DFT results

Ga3NP2 (space group Imm2) by DFT-PBEsol -> formation enthalpy -0.34 eV per atom
TlFeS2 (space group C2/m), (100) surface, 10.1 Å film by DFT (LDA) (remark: not the ground state; doubtful) -> calculated E_gap 0.00 eV
Mg2Cd2Zn3O7 (space group R3m), neutral Zn-on-Mg antisite (site 2 of 2), 42-atom cell by DFT-HSE06 -> calculated maximum gap around the Fermi energy 1.751 eV, calculated HOMO-LUMO gap 1.751 eV
bridgmanite (MgSiO3), tantalum on the magnesium site (Ta_{Mg}), on 1 of 8 sublattice sites by TM (remark: doubtful: the moment doesn't fit the electron count, so bands are partly filled on this k-mesh) -> total spin magnetic moment of the cell 1.518 Bohr magnetons, highest spin moment of any atom 1.046 Bohr magnetons
Ni2In3 (space group P-3m1, trigonal), sodium on the nickel site (Na_{Ni}), on 1 of 12 sublattice sites by DFT-PBEsol -> substitution energy E_sub 1.68 eV
In6NP2As3 (space group P1, triclinic), neutral phosphorus-site vacancy (V_{P}) (site 2 of 2), supercell of 24 atoms by DFT-r2SCAN -> avg. 1NN radial relaxation around the defect (+ outward, − inward) -0.034 Å, maximum change in position of a host atom 0.610 Å
TiV3Cr8 (space group P-4m2, tetragonal) by DFT-r2SCAN -> V/N 12.5 A^3/atom
Al4Nb3C6 (space group R-3m, rhombohedral), neutral antisite aluminum on the niobium sublattice (Al_{Nb}) (site 1 of 2), 52-atom supercell, referenced to the pure elements by optB88-vdW (remark: doubtful: it includes the strain energy of another functional's geometry) -> E_f 2.11 eV
CsScMo2O8 (space group P-3m1, trigonal), tungsten on the molybdenum site (W_{Mo}), on 1 of 6 sublattice sites by DFT-HSE06 -> calculated maximum gap around the Fermi energy 5.286 eV, calculated HOMO-LUMO gap 5.286 eV
Ir8Rh2Co (space group C2/m) by HISS -> magnetization M 0.29 μ_B/atom
(1 0 0)-oriented LiAgMoO4 surface (space group I-4, tetragonal), 12.6 Å thick by r²SCAN+rVV10 -> EA 3.97 eV
(1 0 0)-oriented SrCo2GeP surface (space group I4mm, tetragonal), 5.7 Å thick by r²SCAN+rVV10 -> density of states within about 0.2 eV of the Fermi energy 0.686 states/eV per atom
Cs2CaCl2IBr (space group Cmcm, orthorhombic) by DFT-PBEsol -> CBM effective mass 0.35 m_e
(0 1 0)-oriented Ag2HgGeS3Se surface (space group Cm, monoclinic), 11.9 Å thick by DFT-HSE06 -> surface energy γ 0.27 J m⁻²
PbO2 (space group Pnma, orthorhombic), cadmium on the lead site (Cd_{Pb}), doped with 25% cadmium by DFT-r2SCAN -> density of states within about 0.4 eV of the Fermi energy 0.812 states/eV per atom
(1 1 0)-oriented Bi3SbS6 surface (space group Cmc2_1, orthorhombic), 8.5 Å thick by DFT-r2SCAN -> surface energy γ 0.18 J m⁻²
CaPt4Al6 (space group P-6m2, hexagonal), neutral antisite aluminum on the platinum sublattice (Al_{Pt}) (10-fold site), 66-atom supercell, referenced to the pure elements by DFT-r2SCAN -> E_f 1.89 eV
Ta2WSnS8 (space group P1, triclinic), nitrogen on the sulfur site (N_{S}) (site 4 of 8), on 1 of 16 sublattice sites by SOGGA11 -> density of states within about 0.4 eV of the Fermi energy 0.311 states/eV per atom
(1 0 0)-oriented HfSe surface (space group I4_1md, tetragonal), 10.6 Å thick by DFT-r2SCAN -> surface energy γ 1.41 J m⁻²
Ta2Nb4As3P3 (space group C2), Si substituting for P (next to 3 Nb and 3 Ta), 1 in 9 by SG4 (remark: doubtful: it includes the strain energy of another functional's geometry) -> substitution energy E_sub 1.42 eV
Ti3In (space group Fm-3m, cubic), neutral antisite indium on the titanium sublattice (In_{Ti}) (next to 4 In and 4 Ti), supercell of 32 atoms by DFT-r2SCAN -> avg. 1NN radial relaxation around the defect (+ outward, − inward) 0.073 Å, maximum change in position of a host atom 0.082 Å
(1 0 0)-oriented BaRhPdSb2 surface (space group P4/nmm, tetragonal), 4.7 Å thick by r²SCAN+D3(BJ)+SOC -> work function 3.33 eV
ordered CdSe0.25Te0.75 (space group P-4m2, tetragonal), neutral selenium-site vacancy (V_{Se}), supercell of 32 atoms by DFT-PBEsol -> avg. 1NN radial relaxation around the defect (+ outward, − inward) 0.004 Å, maximum change in position of a host atom 0.787 Å
(10-10)-oriented YSeF surface (space group P6_3/mmc, hexagonal), 3.5 Å thick by DFT-PBEsol -> valence band maximum below the vacuum level 5.62 eV